Within r²SCAN, YOBr (R3̄m, #166) is found to have a ρ of 4.74 g/cc.